Computed values

gas-phase oxidative addition Mo(EtCp)2 + H2 → MoH2(EtCp)2
functional: r2SCAN-D4//ωB97X-D3(BJ)
remark: the same calculation in ωB97M-V missed its lab check on transition metals' reaction enthalpies
Δ$_{r}$H(298 K): -117.9 kJ mol⁻¹

free pair of neutral lutetium and rhenium atoms, lowest electronic state found, head-on collision, by centre-of-mass energy
functional: scalar-relativistic MP2
remark: not checked against measurements
distance of closest approach at 300 eV: 0.970 Å

amorphous indium zinc oxide with an atomic In:Zn ratio of 1:5, hydroxyl's O at interstitial H (charge +1)
functional: LAK with a full core hole on r2SCAN geometries
remark: such values missed their lab check; a learned potential made the glass; some sites include a lasting rearrangement of the glass
O K-edge onset (σ = 0.25 Mb, 1 eV broadening, calibrated to expt. ZnO peak, avg. of 27 sites): 533.38 eV
lower end of the range of oxygen K-edge onsets across 27 sites (defined at 0.25 Mb, 1 eV spectral broadening, energy axis calibrated with the measured ZnO peak): 531.99 eV
max E$_{onset}$ of the O K edge (27 sites, σ$_{abs}$ = 0.25 Mb, broadening 1 eV, aligned to exp. ZnO peak): 534.00 eV
1σ(E$_{onset}$) for O K-edge absorption over 27 sites: 0.38 eV
average O K-edge NEXAFS onset energy (6 sites each bonded to 1 In and 2 Zn, 0.25 Mb cross-section criterion, 1 eV broadening, aligned using the experimental ZnO peak): 533.43 eV
mean O K-edge NEXAFS onset of the 19 sites having 3 Zn as bonded neighbours (threshold of 0.25 Mb, spectra broadened by 1 eV and calibrated to the experimental peak of ZnO): 533.37 eV

Al(C2H5)3 adsorbed on Al-terminated γ-TiAl(110) precovered with 8.8 CH3 per nm², 1.37 nm² cell
functional: optB88-vdW//rev-vdW-DF2
remark: the same calculation in rev-vdW-DF2 missed its lab check on clean surfaces; the surface itself rearranges; the layer has a lower arrangement that the search missed; the search may have missed a lower arrangement of the layer; may include a further rebuilding of the surface; the layer is metastable
adsorption energy E$_{ads}$ (negative = bound): -0.84 eV

Ga-As bond oxidation in an aqueous medium with Br$_{2}$ as the oxidizing agent (GaAs represented by a Ga(OH)$_{2}$(H$_{2}$O)-AsH$_{2}$ cluster), 3 further explicit waters, etchant at 1 mol/L, an alternative to the lowest path found, multistep oxidation
functional: LC-ωPBE-D3(BJ)/SMD//B3LYP-D4
remark: this method missed its lab check; rough, as a constrained structure stands in for a saddle; the metal has fewer neighbors than in many solids, so may react far more easily than its film; the metal may hold too few waters; ωB97M-V's barriers on metals are below measured ones
effective activation Gibbs energy at 25 °C (maximum rise above the lowest preceding minimum, reactants included): 24.2 kJ mol⁻¹

bare Ta(110) substrate, ordered monolayer of the carboxylic acid C13H23F3O2 (R-COOH → RCOO* + ½ H2, R = 12,12,12-trifluorododecyl), 3.26 molecules per nm², 1 per cell
functional: rev-vdW-DF2
remark: this kind of calculation missed its lab check; such tilts were far too large; a carboxylate has bent over, and binds through its carbon too
cant angle of the chains from the surface normal: 54 °

clean (110) face of GaSb, reaction H2S(g) → SH* + H* (dissociative adsorption; SH goes to the Ga atom and H to the Sb atom) at two bonded surface atoms (bare Ga and bare Sb), 1.58 nm² cell
functional: transition-state theory on rev-vdW-DF2//r2SCAN+rVV10
remark: r2SCAN+rVV10 missed its lab check on barriers
log10 of the rate in s⁻¹ per unoccupied site for gas-phase reactant at 1 Torr crossing the barrier at 400 °C: -0.5
log10 of the rate in s⁻¹ per unoccupied site for gas-phase reactant at 1 Torr crossing the barrier at 550 °C: 0.1
log10 of the rate in s⁻¹ per unoccupied site for gas-phase reactant at 1 Torr crossing the barrier at 700 °C: 0.5
common logarithm of the rate constant in s⁻¹ for the adsorbed reactant to cross the barrier at 400 °C: 5.6
common logarithm of the rate constant in s⁻¹ for the adsorbed reactant to cross the barrier at 550 °C: 7.0
common logarithm of the rate constant in s⁻¹ for the adsorbed reactant to cross the barrier at 700 °C: 7.9

amorphous oxide with a metal composition of In:Ga:Zn = 3:1:1, O atom (bonded to 3 In; 2.84 Å from the defect) at an O vacancy with one H 2.9 Å away (charge -1; as H on metal; the missing O was bonded to 2 In, 1 Ga and 1 Zn; the metals nearest to the vacant site are In at 1.4 Å, Ga at 1.7 Å, In at 2.5 Å, Zn at 2.5 Å and In at 3.6 Å)
functional: r2SCAN
remark: not checked against measurements; a learned potential made the glass; metals trap two of the electrons, and in HSE06 such forms are almost never as stable as charge +1; without the cell's charged background, about 0.2 eV higher per unit of positive charge; with the core hole its sign may differ
ΔE$_{B}$(O 1s, initial state) with respect to the pristine-film O average: -0.06 eV
change in the atom's initial-state O 1s binding energy on introducing the defect: 0.18 eV

adsorbate-free Co(0001), Ti atom (in Cl3Ti; bonded to 3 Cl, and to 2 Co of the surface) of the adsorbed product of the step TiCl4 → TiCl3* + Cl*, coverage 1.19 per nm²
functional: PBEsol ΔSCF on r2SCAN+rVV10 geometries
remark: its lab check passed, but had no case like this; its calibration, in a metal, may not carry over; the product may have lower forms; about the mean of a spin-split line; less sure for a transition metal in a compound
Ti 2p3/2 core-level binding energy relative to E$_{F}$ (calibrated against one experimental peak): 454.73 eV

the reaction SiH3CH3* → SiH2CH3* + H* on Si-terminated CoSi2(111) precovered with 3.6 CO per nm², 1.12 nm² cell
functional: harmonic transition-state theory on RPBE//rev-vdW-DF2
log10 of the site-normalized backward rate constant in s⁻¹ at unit coverages, 300 °C: 6.7

unsupported 8-cation-layer Hf$_{0.5}$Zr$_{0.5}$O$_{2}$ (110) slab cleaved from the monoclinic P21/c phase, Hf and Zr in alternate planes, with 3 × (O added as a peroxide) on each face per 38 Å² cell
functional: r2SCAN+rVV10
remark: not checked against measurements
effective coordination number (ECoN) of cation layer 1 from the higher-vacuum-level surface: 6.6
effective coordination number (ECoN) of cation layer 2 from the higher-vacuum-level surface: 7.1
effective coordination number (ECoN) of cation layer 3 from the higher-vacuum-level surface: 6.6
effective coordination number (ECoN) of cation layer 4 from the higher-vacuum-level surface: 6.7
effective coordination number (ECoN) of cation layer 5 from the higher-vacuum-level surface: 6.7
effective coordination number (ECoN) of cation layer 6 from the higher-vacuum-level surface: 6.7

adsorbed MoCl$_{5}$ on the silicon-terminated (110) surface of Mo$_{3}$Si already bearing 3.0 N(CH$_{3}$)$_{2}$ per square nanometer, 1.35 nm² cell
functional: rev-vdW-DF2
remark: this method missed its lab check on clean surfaces; the layer rearranges into a higher form than its reference, and a lower one may exist; it may split as it lands
adsorption energy relative to that on the clean surface (positive = destabilized): 0.58 eV

N$_{2}$/m-HfO$_{2}$(001) (clean surface), coverage 0.95 per nm², intact
functional: ωB97M-V//r2SCAN+rVV10
remark: the surface is metastable, as it has a lower form
adsorption energy (negative if bound): -0.38 eV

rutile GeO2 in P42/mnm, Al on Ge's site next to Ga on Ge's site, charge 0, spin 1, about Cs symmetry, nucleus: O with 2 Ge at 1.86 to 1.88 Å and 1 Al at 1.87 Å, 2.62 Å from the atom with the most spin, mean of 2 alike
functional: PBEsol on HSE06 geometries
remark: not a gapped ground state in this method
¹⁷O Fermi contact term: -1.67 MHz
anisotropic ¹⁷O hyperfine coupling constant b (A∥ = a + 2b): -4.64 MHz
¹⁷O quadrupolar coupling constant C$_{Q}$: 5.49 MHz
spin density integrated over the atom's Voronoi cell: 0.057 electrons

reaction Mo((CH3)3CN)2(N(CH3)2)2* → Mo((CH3)3CN)(N(CH3)2)2* + (CH3)3CN* on Mo(321) precovered with 1.8 (CH3)3CN per nm², 1.67 nm² cell
functional: optB88-vdW//rev-vdW-DF2
remark: the same calculation in rev-vdW-DF2 missed its lab check on clean surfaces' barriers; the clean surface's value is doubtful
coverage-induced shift of the transition-state energy from its clean-surface value, both relative to the gas phase: 1.08 eV

(010) facet of YF$_{3}$, reaction Y(OCH3)2* + F* → Y vacancy + YF(OCH3)2(g) at a top Y atom (originally bonded to 8 F), 1.66 nm² cell
functional: r2SCAN+rVV10
remark: not checked against measurements
desorption energy of the etching product: 6.68 eV